{"compound": "D022 NbAl3", "space_group": "I4/mmm", "method": "AM05", "min. optical phonon freq. at Γ (imag. as negative) [cm-1]": 176.2}
{"compound": "cubic Mg2Sn", "system": "at p = 1 GPa", "method": "PBEsol", "DOS within ~0.2 eV of EF [states/eV per atom]": 0.065}
{"compound": "GeS2", "space_group": "I-42d", "lab value": "a = 5.48, c = 9.14 Å (II); GeS2 (phase not stated): density 2.9 g/cm³", "method": "PBE", "a-axis lattice constant [Å]": 5.786, "lattice parameter c [Å]": 9.095, "calculated density [g/cm3]": 2.983, "average distance from each atom to its closest neighbor [Å]": 2.250, "minimum first-shell coordination distance d_min of Ge [Å]": 2.250, "longest Ge bond length in the first coordination shell [Å]": 2.250}
{"compound": "Si2CGe", "space_group": "R3m", "system": "+1.5% strain applied along the [0001] axis", "method": "LDA", "density of states at the Fermi energy [states/eV per atom]": 0.210, "⟨vF⟩ [10⁵ m/s]": 8.442, "ΔE vs. the undeformed cell [meV atom⁻¹]": 2.031, "axial stress under uniaxial loading (tensile positive) [GPa]": 3.389}
{"compound": "baddeleyite (ZrO2)", "system": "-1.5% (001) biaxial strain", "method": "PBE", "longest Zr bond length in the first coordination shell [Å]": 2.295, "strain perpendicular to the (001) plane [%]": 1.455}
{"compound": "AuLiGa", "space_group": "F-43m", "system": "lattice fixed to that of AuZnGa", "method": "LDA", "DOS within ~0.2 eV of EF [states/eV per atom]": 0.420, "⟨vF⟩ [10⁵ m/s]": 8.937, "shear modulus (VRH average) [GPa]": 2.02, "isotropic Young's modulus in the Voigt–Reuss–Hill (VRH) scheme [GPa]": 5.99, "second-order elastic constant C11 [GPa]": 76.14, "second-order elastic constant C12 [GPa]": 69.54}
{"compound": "AgCu2In", "space_group": "P3m1", "method": "PET-MAD-S 1.6 (machine-learned potential)", "remark": "without LO-TO splitting", "highest-frequency Γ mode without LO–TO splitting [cm-1]": 184}
{"compound": "CuAu-ordered InGaP2", "method": "PET-OMat-S (machine-learned potential)", "shear modulus (VRH average) [GPa]": 37.22, "isotropic Young's modulus in the Voigt–Reuss–Hill (VRH) scheme [GPa]": 94.21, "second-order elastic constant C11 [GPa]": 123.1, "second-order elastic constant C12 [GPa]": 27.20, "second-order elastic constant C13 [GPa]": 49.80, "second-order elastic constant C33 [GPa]": 103.5}